Calculated properties

Ba2CaUO6 (P21/c), (010) surface, 9.1 Å film by HSE06 hybrid DFT → calculated minimum direct band gap 3.398 eV
(010)-oriented Sc₆GeS₅ surface (No. 12), slab thickness = 11.0 Å by r2SCAN meta-GGA → DOS within ~0.2 eV of EF 0.518 states/eV per atom
SrScAgSeTe2 (Cmcm), (110) surface, 8.1 Å film by HSE06 hybrid DFT → avg. NN distance rNN 2.760 Å, z_max − z_min of the slab's atomic positions 8.158 Å, separation of the closest pair of atoms 2.597 Å
ScCu₄P₂ (scandium copper phosphide) (No. 166) by GGA-PBEsol → lowest q = 0 optical phonon frequency ν_opt (minus sign if imaginary) 87.77 cm-1
BaCaRu₃O₁₀ (barium calcium ruthenium oxide) (No. 8) by r2SCAN meta-GGA (remark: doubtful) → mass density 5.278 g cm⁻³, avg. NN distance rNN 1.977 Å, unit cell dimension a 11.26 Å, b 5.561 Å, lattice constant c 6.580 Å, conventional unit cell angle β 102.0 °
TiNb10 (C2/m) by MACE-MPA-0 (machine-learned potential) → formation enthalpy 0.00 eV atom⁻¹
PbS (P63/mmc), (11-20) surface, 12.2 Å film by revTPSS → calculated minimum direct band gap 0.759 eV [experimental value: bulk PbS (rocksalt, Fm-3m): smallest direct gap = 0.41 eV (300 K)]
Al₂Si₂P₃Br₃ (No. 157) by r2SCAN+D3(BJ) → mean atomic volume 26.8 A^3/atom
(100)-oriented Sm₃SbO₃ surface (No. 12), slab thickness = 11.9 Å by GGA-PBEsol → net magnetization 2.24 Bohr magnetons per atom
Cu₄CoSn₂S₇ (copper cobalt tin sulfide) (No. 5) by MS1 (remark: not the ground state) → maximum local spin moment 2.356 μB
ordered InP₀.₆₂₅As₀.₃₇₅ (No. 156), neutral In-site vacancy (V_In) (site 2 of 8), 48-atom supercell, elemental reference states by GGA-PBEsol → formation energy 3.28 eV
intermetallic Hf₂Rh₂Au (No. 127) by BEEF-vdW (remark: doubtful: it includes the strain energy of another functional's geometry) → formation enthalpy -0.71 eV atom⁻¹
(112̄0)-oriented intermetallic Co₄PtNi surface (No. 191), slab thickness = 4.0 Å by GGA-PBEsol → DOS within ~0.2 eV of EF 1.188 states/eV per atom, degree of spin polarisation around EF -76.76 %, maximum local spin moment 1.917 μB
barium disilicide, slab model of the (010) surface, thickness ≈ 8 Å, Ca substituted for the outermost Ba by GGA-PBEsol → DOS within ~0.2 eV of EF 0.403 states/eV per atom
HfCoSi (hafnium cobalt silicide) (No. 129), neutral Hf-site vacancy (V_Hf), 24 atoms per supercell by TM → DOS within ~0.4 eV of EF 0.621 states/eV per atom
(101̄1)-oriented intermetallic W₇Ni₆ surface (No. 166), slab thickness = 4.1 Å by r2SCAN+rVV10 → DOS within ~0.2 eV of EF 1.094 states/eV per atom
Cu5Ge (C2/m), neutral Cu vacancy (site 1 of 3), 36-atom cell by r2SCAN meta-GGA → DOS within ~0.4 eV of EF 0.298 states/eV per atom
Ga₃PAsSb (No. 31), neutral As-on-Ga antisite defect (As_Ga) (next to 1 P and 3 Sb), 24 atoms per supercell by HSE06 hybrid DFT → calculated energy separation between the highest filled and lowest empty states 0.176 eV
(010)-oriented intermetallic Ni₂AuAgSn₄ surface (No. 12), slab thickness = 10.2 Å by BEEF-vdW → DOS within ~0.2 eV of EF 0.577 states/eV per atom
ScNbN₂ (scandium niobium nitride) (No. 194), (112̄0) slab, slab thickness = 7.6 Å by AM05 (remark: doubtful: it includes the strain energy of another functional's geometry) → surface energy 3.25 J m-2
ZrTiMoIr (F-43m), Hf substituting for Ti, 1 in 8 by r2SCAN meta-GGA → DOS within ~0.4 eV of EF 0.734 states/eV per atom
Rh5AgIn4 (P4/mmm), (110) surface, 9.0 Å film by r2SCAN meta-GGA → surface energy 1.40 J m-2
Hf₂NbGe (hafnium niobium germanide) (No. 123) by GGA-PBEsol → compression modulus 141 GPa
(010)-oriented InGa₃N₃As surface (No. 8), slab thickness = 5.2 Å by HSE06 hybrid DFT → valence band maximum below the vacuum level 5.71 eV